Calculated properties

[SCAN0] gallium aluminum antimonide Ga2AlSb3 (I-4m2): calculated Eg = 1.56 eV
[DFT-r2SCAN] cubic K2LiAlF6 (Fm-3m): calculated minimum direct energy gap = 8.964 eV
[PBE0-1/3] potassium niobate (R-3): calculated Eg = 7.05 eV
[DFT (LDA)] magnesium zinc cadmium telluride MgZnCd3Te5 (P1): mh* (harmonic average over directions) = 0.188 m_e
[rSCAN] ordered Ta0.5Nb0.5Mo (Fm-3m): formation energy from the elements = -0.17 eV atom⁻¹
[DFT-PBEsol] Ge3Sn3S4Se2 (P3m1) (remark: without LO-TO splitting): top zone-centre optical mode = 243 1/cm
[PET-MAD-S 1.6 (machine-learned potential)] InGa3AsSb3 (P3m1), in the unit cell of InGa3PSb3 (remark: without LO-TO splitting): top zone-centre optical mode = 257 1/cm
[GAM] Zr2Ta2SiGe (Imma): volume = 18.0 Å^3/atom